{"compound": "a bilayer of MoSSe (S-Mo-Se from the bottom) on MoSSe (Se-Mo-S from the bottom) in AbA AbA stacking", "system": "at -4% biaxial strain, sites lettered from the bottom, anions in capitals", "method": "HSE06-D3(BJ) on r²SCAN+rVV10 geometries", "remark": "not checked against measurements; sensitive to the layer spacing, which this method didn't relax", "energy difference ΔE with respect to the AbA BcB stacking order [meV per unit cell]": 116.12}